DFT results

- MoC in P-6m2, Mn migration by the vacancy mechanism, on Mo's site, paired with a vacancy of Mo: PBEsol on r²SCAN geometries (remark: not checked against measurements) solute–vacancy binding energy (positive = attractive) 0.11 eV